r²SCAN predicts that Mg solute at the Σ7(321)[-111] STGB of fcc Cu (areal solute density 1/0.96 nm⁻²) (remark: not checked against measurements) has a segregation energy to the free surface, referenced to a substitutional solute in bulk Cu, most favourable site on either fracture surface (negative favours segregation) of -0.87 eV.